{"formula": "beryl (Al2Be3Si6O18)", "xc": "revPBE", "C33 [GPa]": 257, "C44 [GPa]": 59.3, "C66 [GPa]": 80.9, "lab value": "C33 283.4 GPa (hexagonal, single crystal, 298 K), C44 65.3 GPa (beryl, single crystal, 298 K), C66 97.25 GPa (beryl)"}